{"formula": "beta-SiC", "case": "Ta-for-C substitution", "xc": "DFT-HSE06", "nearest-neighbour distance dNN of Ta (neighbour: C), charge +3 [Å]": 2.10, "off-center displacement of Ta (charge state +3) [Å]": 1.37, "nearest-neighbour distance dNN of Ta (neighbour: Si), charge +1 [Å]": 2.29, "off-center displacement of Ta (charge state +1) [Å]": 0.98}
{"formula": "an adlayer of CN on Si-terminated PtSi(011) (axes b < a < c)", "case": "1.58 nm² cell", "xc": "rev-vdW-DF2", "remark": "not checked against measurements; the surface itself rearranges; at best metastable in rev-vdW-DF2; a forced packing, past saturation", "ΔEf per adsorbate at θ = 10.8 nm⁻² (ref. CH4(g), NH3(g), H2(g)) [eV]": 3.10}
{"formula": "H2S on m-HfO2(-111) bearing 2.3 singly coordinated OH, 2.3 bridging OH and 2.3 molecular H2O per nm²", "case": "coverage 0.76 per nm², reacted: split into SH (on Hf) and H (on O), 1 S-H bond opened", "xc": "rev-vdW-DF2//r²SCAN+rVV10", "remark": "not checked against measurements; other products may be lower", "adsorption energy with surface reaction, referenced to the gas-phase molecule (exothermic negative) [eV]": -0.58}
{"formula": "non-crystalline In–Ga–Zn oxide with [In]:[Ga]:[Zn] = 2:1:1", "case": "In atom (bonded to 5 O at 2.07 to 2.32 Å) (the higher in coupling of 2 such), defect-free, melt-quenched sample 7", "xc": "r²SCAN with semicore states", "remark": "such values missed their lab check, which had only other elements; a learned potential made the glass; the sign means little, as η is near 1", "¹¹⁵In NMR quadrupolar coupling parameter C_Q [MHz]": 100}
{"formula": "LiNbO3", "sg": "R3c", "case": "LiNbO3-type structure, in tension along [10-1-1], other stresses relaxed", "xc": "DFT-r2SCAN", "Cauchy stress at 1% tensile strain [GPa]": 1.50, "Cauchy stress at 2.5% tensile strain [GPa]": 3.46, "Cauchy stress at 5% tensile strain [GPa]": 6.03, "Cauchy stress at 7.5% tensile strain [GPa]": 7.46, "Cauchy stress at 8.8% tensile strain [GPa]": 7.79, "Cauchy stress at 10% tensile strain [GPa]": 7.71}
{"formula": "TiO2 in the amorphous state", "case": "reaction Ti-O + HF → Ti-F + H-O of one molecule with one Ti-O bond, lowest identified by screening such bonds", "xc": "r²SCAN+rVV10", "remark": "barely checked against measurements; a learned potential made the glass; probably about 0.2 eV too low, to judge by coupled cluster on molecules; the search is unsure in glasses with a metal; the molecule may have easier ways to react; the attacked bond doesn't fully break; the energy may include a settling of the glass", "E(TS) − E(free molecule) − E(empty glass) [eV]": -0.21}
{"formula": "CH3C(N)NCO on Cu(111)", "xc": "r²SCAN+rVV10//rev-vdW-DF2", "remark": "the same calculation in rev-vdW-DF2 missed its lab check", "formation energy relative to CH4(g), NH3(g), H2O(g) and H2(g) [eV]": 5.71}
{"formula": "In2O3 (Ia-3) with La on 3.12% of the In sites (9.5×10²⁰ cm⁻³)", "case": "periodic array of neutral dopants, site beside 6 O, at the undoped r2SCAN lattice, site symmetry 2, no spin-orbit coupling", "xc": "LAK on r²SCAN geometries", "remark": "not checked against measurements; another form is close in energy, and other methods may prefer it", "number of free carriers per dopant atom in the host bands": 0.00}
{"formula": "the aqueous equilibrium [MoO2(OH)2(H2O)] + C3H6O3 ⇌ [MoO2(C3H5O3)(OH)(H2O)] + H2O", "case": "ligand, in any protonation state: L-lactate", "xc": "ωB97M-V/SMD//B3LYP-D4 with 12 explicit outer waters plus a DLPNO-CCSD(T) correction found without them", "remark": "not checked against measurements, and ωB97M-V/SMD's mean absolute error on binding constants is 1.8 log units", "decimal logarithm of the equilibrium constant K at 25 °C": 7.0}
{"formula": "electron-impact fragmentation of HfF4(CO) gas into the cation HfF3(CO)⁺ and the atomic anion F⁻", "xc": "r²SCAN-D4//ωB97X-D3(BJ)", "remark": "not checked against measurements", "thermodynamic threshold energy at 0 K [eV]": 10.51}
{"formula": "SiO2(101) (α-cristobalite, single SiOH: 4.9 nm⁻²)", "case": "Cl atom (in Cl3HMo; bonded to Mo; accepting 2 H bonds from O; one of 3 alike) of the adsorbed product of the step O-MoCl4* + AlHMe2 → O-MoHCl3* + AlMe2Cl (earlier: MoCl5 binds at O-H and loses Cl as HCl), at a coverage of 0.61/nm²", "xc": "r²SCAN ΔSCF on r²SCAN+rVV10 geometries", "remark": "its lab check passed, but had no case like this; the product may have lower forms", "binding energy Eb of the chlorine 2p3/2 level with respect to the vacuum level of the surface without adsorbates (calibrated to one measured line) [eV]": 205.17}
{"formula": "clean (110) surface of tungsten", "case": "MoO2Cl2 adsorbed on a full inhibitor layer of (dimethylamino)trimethylsilane (bound by SiMe3(NMe2) → SiC5H14N* + ½ H2; 2.0 per nm²), 1.48 nm² surface unit cell, gas-phase pressure of 10 Pa", "xc": "transition-state theory on rev-vdW-DF2//r²SCAN+rVV10", "remark": "not checked against measurements; with estimated vibrations", "base-10 logarithm of the equilibrium fractional coverage of the intact adsorbate at 400 °C, without reactions": -3.8}
{"formula": "Cu-for-In substitution with H introduced near the bixbyite In2O3(001)/amorphous Al2O3 heterointerface", "case": "in bixbyite In2O3, 3.7 Å from interface 1", "xc": "DFT-HSE06", "remark": "one site in one model; this method missed its lab check", "isotropic Cu-63 hyperfine coupling constant of the atom with the largest spin density, charge state 0 [MHz]": -400.8}
{"formula": "splitting of Si(CH3)2(OH)* into co-products Si(CH3)(OH)* and CH3* on the (0001) face of ruthenium", "xc": "optB88-vdW//rev-vdW-DF2", "remark": "the same calculation in rev-vdW-DF2 missed its lab check", "transition-state energy relative to the adsorbed reactant [eV]": 0.30}
{"formula": "gas-phase reaction AlH2(N(CH3)2) → AlH2 + N(CH3)2", "xc": "r²SCAN+rVV10//PBE0-D3(BJ)", "remark": "not checked against measurements", "enthalpy of reaction at 298 K [kJ mol⁻¹]": 372.5}
{"formula": "wet-etch step in which H2SO4 in water breaks the Ga-N bond of the GaN cluster model Ga(OH)2(H2O)-NHGa(OH)2(H2O)", "case": "3 extra explicit H2O, [preassociated etchant] = 1 M, via initial coordination of the entering group to the metal", "xc": "ωB97M-V/C-PCM//B3LYP-D4", "remark": "this method missed its lab check; includes the metal's uptake of water; the metal may hold too few waters; forms with a further bridge, which can be much lower, were left out", "relative Gibbs energy of the pre-reactive complex (25 °C, separated reactants as zero) [kJ mol⁻¹]": -29.5, "Gibbs energy with respect to the infinitely separated reactants of the intermediate with the bond intact and a new group other than water coordinated to the metal at 25 °C [kJ mol⁻¹]": -76.2, "Gibbs energy at 25 °C of the second transition state, where the gallium–nitrogen bond breaks, referenced to infinitely separated reactants [kJ mol⁻¹]": -19.4, "ΔG of the product complex vs. separated reactants (25 °C) [kJ mol⁻¹]": -79.6}